First-principles data

- Pt2Au3 (R-3m, no. 166): r2SCAN volume 16.5 Å³ per atom
- V2Mo (Fmmm, no. 69): r2SCAN volume 14.0 Å³ per atom
- In6NP4As (R3, no. 146): r2SCAN volume 24.1 Å³ per atom
- Mn3Pt (Pm-3m, no. 221), +1% biaxial strain in the (110) plane: AM05 volume 11.7 Å³ per atom